{"compound": "W2RhPt", "space_group": "Pmm2, no. 25", "method": "DFT (r2SCAN)", "Vzz(Rh) [×10²¹ V/m²]": 2.22, "EFG asymmetry parameter η at the Rh site": 0.51}
{"compound": "ThPo2I2", "space_group": "C2/m, no. 12", "method": "r2SCAN+rVV10", "Vzz(Th) [×10²¹ V/m²]": -2.43, "EFG asymmetry parameter η at the Th site": 1, "absolute value of the nuclear quadrupole coupling constant of thorium [MHz]": 183, "highest ν_NQR(Th) [MHz]": 48.5, "Vzz(I) [×10²¹ V/m²]": -15.6, "EFG asymmetry parameter η at the I site": 0.93}
{"compound": "Rb2Pd4U6Se17", "space_group": "P4/mnc, no. 128", "method": "r2SCAN+rVV10", "Vzz(Rb) [×10²¹ V/m²]": 1.69, "EFG asymmetry parameter η at the Rb site": 0.00, "absolute value of the nuclear quadrupole coupling constant of rubidium [MHz]": 5.46, "highest ν_NQR(Rb) [MHz]": 2.73}
{"compound": "BaSr2Zn", "space_group": "P4mm, no. 99", "method": "DFT (r2SCAN)", "Vzz(Ba) [×10²¹ V/m²]": -2.06, "EFG asymmetry parameter η at the Ba site": 0.00, "absolute value of the nuclear quadrupole coupling constant of barium [MHz]": 11.8, "highest ν_NQR(Ba) [MHz]": 5.88, "Vzz(Zn) [×10²¹ V/m²]": 0.71, "EFG asymmetry parameter η at the Zn site": 0.00}
{"compound": "CsTl4Br5", "space_group": "Immm, no. 71", "method": "r2SCAN+rVV10", "Vzz(Cs) [×10²¹ V/m²]": 5.67, "EFG asymmetry parameter η at the Cs site": 0.92, "absolute value of the nuclear quadrupole coupling constant of cesium [MHz]": 0.470, "highest ν_NQR(Cs) [MHz]": 0.091}
{"compound": "TiPd8Sb2", "space_group": "Immm, no. 71", "method": "DFT (r2SCAN)", "Vzz(Ti) [×10²¹ V/m²]": -0.04, "Vzz(Sb) [×10²¹ V/m²]": -2.36, "EFG asymmetry parameter η at the Sb site": 0.26, "absolute value of the nuclear quadrupole coupling constant of antimony [MHz]": 31.0, "highest ν_NQR(Sb) [MHz]": 9.17}
{"compound": "Y4PTe3", "space_group": "Cmmm, no. 65", "method": "r2SCAN+rVV10", "Vzz(P) [×10²¹ V/m²]": -0.58, "EFG asymmetry parameter η at the P site": 0.61}
{"compound": "TaCo4Al5", "space_group": "P4/mmm", "method": "DFT (r2SCAN)", "Vzz(Ta) [×10²¹ V/m²]": 16.8, "EFG asymmetry parameter η at the Ta site": 0.04, "absolute value of the nuclear quadrupole coupling constant of tantalum [MHz]": 1285, "highest ν_NQR(Ta) [MHz]": 275}
{"compound": "RbHSO4", "space_group": "P21/c, no. 14", "method": "DFT (r2SCAN)", "Vzz(Rb) [×10²¹ V/m²]": 1.04, "EFG asymmetry parameter η at the Rb site": 0.76, "absolute value of the nuclear quadrupole coupling constant of rubidium [MHz]": 3.36, "highest ν_NQR(Rb) [MHz]": 1.84, "Vzz(H) [×10²¹ V/m²]": 2.52, "EFG asymmetry parameter η at the H site": 0.15}
{"compound": "CsSmMnSe3", "space_group": "Cmcm, no. 63", "method": "r2SCAN+rVV10", "Vzz(Cs) [×10²¹ V/m²]": 4.86, "EFG asymmetry parameter η at the Cs site": 0.38, "absolute value of the nuclear quadrupole coupling constant of cesium [MHz]": 0.403, "highest ν_NQR(Cs) [MHz]": 0.085, "Vzz(Mn) [×10²¹ V/m²]": -3.40, "EFG asymmetry parameter η at the Mn site": 0.21}
{"compound": "Ca3Y5S8", "space_group": "R-3m, no. 166", "method": "DFT (r2SCAN)", "Vzz(Ca) [×10²¹ V/m²]": 0.09, "EFG asymmetry parameter η at the Ca site": 0.82, "absolute value of the nuclear quadrupole coupling constant of calcium [MHz]": 0.089, "highest ν_NQR(Ca) [MHz]": 0.018}
{"compound": "Tl2U3Te6", "space_group": "C2/m", "method": "r2SCAN+rVV10", "Vzz(Tl) [×10²¹ V/m²]": -2.53, "EFG asymmetry parameter η at the Tl site": 0.13}
{"compound": "TlAlSn2F8", "space_group": "P-1", "method": "DFT (r2SCAN)", "Vzz(Tl) [×10²¹ V/m²]": 10.2, "EFG asymmetry parameter η at the Tl site": 0.28, "Vzz(Al) [×10²¹ V/m²]": -0.85, "EFG asymmetry parameter η at the Al site": 0.72, "absolute value of the nuclear quadrupole coupling constant of aluminum [MHz]": 3.01, "highest ν_NQR(Al) [MHz]": 0.834}
{"compound": "SrIrTeO6", "space_group": "P312", "method": "DFT (r2SCAN)", "Vzz(Sr) [×10²¹ V/m²]": -5.25, "EFG asymmetry parameter η at the Sr site": 0.20, "absolute value of the nuclear quadrupole coupling constant of strontium [MHz]": 38.7, "highest ν_NQR(Sr) [MHz]": 6.43, "Vzz(Te) [×10²¹ V/m²]": 9.82, "EFG asymmetry parameter η at the Te site": 0.08}
{"compound": "La2MgZn4Si3", "space_group": "P-4m2, no. 115", "method": "DFT (r2SCAN)", "Vzz(La) [×10²¹ V/m²]": -7.26, "EFG asymmetry parameter η at the La site": 0.92, "absolute value of the nuclear quadrupole coupling constant of lanthanum [MHz]": 36.1, "highest ν_NQR(La) [MHz]": 7.04, "Vzz(Mg) [×10²¹ V/m²]": -2.31, "EFG asymmetry parameter η at the Mg site": 0.00}
{"compound": "Sr3MgSn3", "space_group": "C2/m", "method": "DFT (r2SCAN)", "Vzz(Mg) [×10²¹ V/m²]": -0.45, "EFG asymmetry parameter η at the Mg site": 0.76, "absolute value of the nuclear quadrupole coupling constant of magnesium [MHz]": 2.15, "highest ν_NQR(Mg) [MHz]": 0.592}